| crystal | symmetry | theory | result |
|---|---|---|---|
| Ca11Pd4In9 intermetallic | Cmmm | DFT-r2SCAN | worst-axis resistivity scaling figure of merit ρ0 × λ 34.0 ×10⁻¹⁶ Ω m² |
| Ga2HfCl4F2 | C2/m | r2SCAN+rVV10 shifted to the HSE06 gap | static refractive index n(0) 1.95; clamped-ion dielectric permittivity ε(∞) 3.80; real part of the complex refractive index at 589 nm 2.01; long-wavelength birefringence 0.263; birefringence at a wavelength of 589 nm 0.310; Abbe number 21 |
| CaPd2SnSb (calcium palladium tin antimonide) | P4/nmm | DFT-r2SCAN | zz component of the Ca electric-field-gradient tensor in its principal axis system 0.68 ×10²¹ V/m²; EFG asymmetry parameter η at the Ca site 0.00; magnitude of the Ca quadrupole coupling constant 0.671 MHz; Ca NQR frequency ν_NQR (highest line) 0.144 MHz; zz component of the Sn electric-field-gradient tensor in its principal axis system -9.97 ×10²¹ V/m²; EFG asymmetry parameter η at the Sn site 0.00 |
| C12HNF10 | C2 | r2SCAN+rVV10 | electron effective mass along a direction 12° from [10−1] 0.56 m_0; me* along b 0.62 m_0; electron effective mass in a direction tilted 23 degrees from the perpendicular to the ab plane 0.78 m_0 |
| Sc5Cu3 intermetallic | P4/mmm | DFT-r2SCAN | D(EF) 0.78 per eV per atom |
| farringtonite-type cobaltous phosphate | - | r2SCAN+U | average Bader volume per Co atom 10.6 Å^3; average Bader volume per P atom 2.8 Å^3; average Bader volume per O atom 15.1 Å^3 |
| SrC2 | C2/m | DFT-r2SCAN | 2p-projected electron count per C site in the occupied bands 3.3; VBM-referenced center of mass of the occupied C 2p partial DOS -1.41 eV |
| ordered LiI0.25Br0.5Cl0.25 | Pmn21 | r2SCAN + SOC | VB spin splitting 0.00 meV; magnitude of the conduction-band spin splitting 0.00 meV |
| Y2RhPd intermetallic | Pmc21 | DFT-r2SCAN | zz component of the Rh electric-field-gradient tensor in its principal axis system -1.52 ×10²¹ V/m²; EFG asymmetry parameter η at the Rh site 0.81; zz component of the Pd electric-field-gradient tensor in its principal axis system 5.52 ×10²¹ V/m²; EFG asymmetry parameter η at the Pd site 0.56; magnitude of the Pd quadrupole coupling constant 88.2 MHz; Pd NQR frequency ν_NQR (highest line) 25.1 MHz |
| V3W2Cr4 intermetallic | P-3m1 | DFT-r2SCAN | heat of formation 0.0 eV/atom |
| Ca5Pt2Ag intermetallic | I4/mcm | DFT-r2SCAN | D(EF) 0.63 per eV per atom |
| VP2O4Cl7 | P-1 | r2SCAN+rVV10 | effective mass of electrons along the crystallographic c axis 4.6 m_0; effective electron mass at 14° to the a direction 49 m_0 |